Calculated properties

| Crystal | Symmetry | System | Functional | Remark | Result |
|---|---|---|---|---|---|
| Cd3Se2Te | Imm2, No. 44 | (010)-oriented surface, 13.2 Å slab | PET-OMat-S (machine-learned potential) | - | γ_surf 0.3 J m⁻² |
| Mg8Ga | I4/mmm, No. 139 | - | MACE-MPA-0 (machine-learned potential) | - | B0 37 GPa |
| ScCu2Si2 | I4/mmm, No. 139 | neutral silicon vacancy (V_Si), 25-atom host supercell | r²SCAN | - | mean outward relaxation of the nearest neighbours around the defect -0.122 angstrom; largest displacement of a host atom 0.275 angstrom |
| SrNiGa3 | I4mm, No. 107 | (100)-oriented surface, 4.3 Å slab | r²SCAN | - | DOS within ~0.2 eV of EF 0.667 states/eV per atom |
| chromium diarsenide (CrAs2) | C2/m, No. 12 | (100)-oriented surface, 7.6 Å slab | PBEsol+DMFT | - | largest paramagnetic-state d-shell local moment at long times 1.785 μ_B; largest equal-time local magnetic moment of any d shell 2.569 μ_B |
| LiAg2PSe4 | I-42m, No. 121 | - | PBEsol | - | max. Γ phonon freq. (computed cell) 385.5 1/cm; median optical transition energy 3.746 eV; mixing enthalpy with respect to I-42m Li3PSe4 and I-42m Ag3PSe4 -1.602 meV atom⁻¹ |
| K5F4Cl | R-3m, No. 166 | neutral potassium vacancy (V_K) (site 2 of 3), vs. pure elements, 40 atoms/cell | PBEsol | - | energy of formation 4.9 eV |
| cobalt monoboride (CoB) | Pnma, No. 62 | (110)-oriented surface, 7.8 Å slab | r²SCAN | - | vacuum work function 5.2 eV |
| Sc3In2GaN6 | P-3m1, No. 164 | phosphorus-on-nitrogen substitution (P_N) (next to 3 Ga and 3 In), 1/18 substitution | BEEF-vdW | doubtful: it includes the strain energy of another functional's geometry | substitution energy E_sub 0.5 eV |
| Ta2RuNi5 | Cmmm, No. 65 | - | PBEsol | - | shear sound speed (polycrystalline) 3.100 km s⁻¹; Debye temperature ΘD from the average sound velocity 445.8 K |
| ZrTiGe2O8 | P2, No. 3 | neutral germanium vacancy (V_Ge) (site 2 of 2), 24-atom host supercell | DD-r²SCANH | doubtful | calculated largest spacing between adjacent energy levels near the Fermi level 1.603 eV |
| MnAu6Ag2 | C2/m, No. 12 | - | PBEsol | - | DOS within ~0.4 eV of EF 0.314 states/eV per atom; spin polarization near the Fermi level -10.73 %; highest spin moment of any atom 4.073 μ_B |
| CaMg6VO8 | P4/mmm, No. 123 | neutral magnesium vacancy (Vac_Mg) (site 2 of 3), vs. pure elements, 32 atoms/cell | BLYP | doubtful: it includes the strain energy of another functional's geometry | energy of formation 2.4 eV |
| VCdI4 | - | neutral Cd vacancy in a sheet, 36-atom cell | HSEsol | - | E_vac − E_VBM 6.1 eV |
| Ga2BN2P | Imm2, No. 44 | (100)-oriented surface, 8.0 Å slab | PBEsol+D3(BJ) | - | E_vac − E_VBM 5.3 eV |
| Sc5Ir4In | P4/mmm, No. 123 | - | PBEsol | without LO-TO splitting | ω_max(Γ) 333 1/cm |